First-principles data

Rb3BS3 (P21/c) by r²SCAN+rVV10 → Rb 4p electron count per atom (filled states) 6.0, VBM-referenced center of mass of the occupied Rb 4p partial DOS -10.70 eV, B 2p electron count per atom (filled states) 2.3, S 3p electron count per atom (filled states) 4.9, VBM-referenced center of mass of the occupied S 3p partial DOS -1.75 eV
PdGeO4 (C2/m) by r²SCAN+rVV10 → B/G ratio 1.52, v_l 5.19 km/s, shear-wave speed c_s 3.07 km/s, Debye-averaged speed of sound 3.40 km/s, θ_Debye 455 K, theoretical minimum κ_L 1.3 W m⁻¹ K⁻¹
Ti3InC (Cmcm) by r²SCAN → intensity reflection coefficient at 450 nm 44 %, intensity reflection coefficient at 550 nm 49 %, intensity reflection coefficient at 633 nm 49 %, intensity reflection coefficient at 650 nm 50 %
Tl3Cd2I7 (Pbam) by r²SCAN+rVV10 → electric field gradient (EFG) V_zz at cadmium nuclei -5.29 ×10²¹ V/m², quadrupole asymmetry parameter for cadmium 0.31
W2O2(PO4)(P2O7) (P-1) by r²SCAN+U → 300 K effective density of valence-band states N_V 3.9e+20 per cm³, VB1–VB2 splitting in the spin channel of the VBM 0.06 eV, energy distance to the opposite-spin VBM 1.97 eV
KBaOsO4 (I4mm) by r²SCAN → Os spin moment magnitude (with SOC) 1.05 μB
C6H12N5NaO5 (P-1) by r²SCAN+rVV10 → b-axis hole effective mass 4.2 mₑ
W2MoCr (P4/mmm) by r²SCAN → net magnetic moment μ 0.02 μB/atom
Ti8NbBi2 (C2/m) by r²SCAN → Ti–Ti nearest-neighbor distance 2.71 Å, Ti–Nb nearest-neighbor distance 2.82 Å, Ti–Bi nearest-neighbor distance 2.89 Å
Mg6Ag2Zn (Immm) by r²SCAN → abs. cross section per particle volume (small sphere in water, 400–700 nm) 7.7 μm²/μm³, abs. cross section per particle volume (small sphere in water, 700–1350 nm) 1.9 μm²/μm³
CoBO3 (P-1) by r²SCAN+U → cell volume per atom 11.8 Å^3/atom
Zr3Ni5 (P4/mmm) by r²SCAN → product of resistivity and electron mean free path along the least favourable axis 24.8 ×10⁻¹⁶ Ω m²
AgAl3As2Se2 (P-4m2) by GW (G0W0 from r²SCAN) → computed E_g (direct) 2.42 eV, Z_VBM 0.78, QP renormalization factor Z_CBM 0.80, computed energy gap including spin-orbit interaction 2.37 eV, computed smallest same-k valence-to-conduction gap with SOC 2.37 eV
Hf4AgIn5 (P4/mmm) by r²SCAN → product of resistivity and electron mean free path along the least favourable axis 21.3 ×10⁻¹⁶ Ω m²
TlNiO3 (Pnma) by r²SCAN+U → intensity reflection coefficient at 450 nm 23 %, intensity reflection coefficient at 550 nm 23 %, intensity reflection coefficient at 633 nm 24 %, intensity reflection coefficient at 650 nm 25 %
Ag3CuO2 (R-3m) by r²SCAN → elastic constant C11 99.6 GPa, elastic constant C12 99.6 GPa, elastic constant C13 77.2 GPa, elastic constant C33 82.4 GPa, elastic constant C44 5.8 GPa, elastic constant C14 -1.4 GPa
CsCl2 (I4/mmm) by r²SCAN+rVV10 → Cl–Cl nearest-neighbor distance 2.19 Å, Cs–Cl nearest-neighbor distance 3.41 Å
Ca2CrRuO6 (C2/m) by r²SCAN → Curie temp. 430 K, mean-field estimate of the ordering temperature 595 K, θ_CW -625 K, bandwidth of the spin-wave dispersion 123 meV
groutite (MnO(OH)) by HSE → computed band gap 3.16 eV
ErGa6 (P4/nbm) by r²SCAN → D_calc 7.49 g cm⁻³
Zn2Sn3O8 (P63mc) by HSE → computed band gap 3.24 eV
Rb3BaCe2S6 (C2/m) by r²SCAN+rVV10 → Fermi-level DOS projected onto Ba 5d orbitals (per eV per Ba atom) 0.014, Fermi-level DOS projected onto Ce 5d orbitals (per eV per Ce atom) 0.003, Fermi-level DOS projected onto Ce 4f orbitals (per eV per Ce atom) 5.41, Fermi-level DOS projected onto S 3p orbitals (per eV per S atom) 0.006
CsKAu4P2 (I-4m2) by r²SCAN+rVV10 → P 3p electron count per atom (filled states) 4.2, VBM-referenced center of mass of the occupied P 3p partial DOS -3.22 eV
Ag4PdF5 (I4/m) by r²SCAN → Pd–F nearest-neighbor distance 2.07 Å, Ag–F nearest-neighbor distance 2.41 Å